Compound, Space group, Case, Theory, Vacuum work function [eV]
LiNiCuSi, No. 216, "(110)-oriented surface, spin polarization neglected", DFT (r2SCAN), 4.01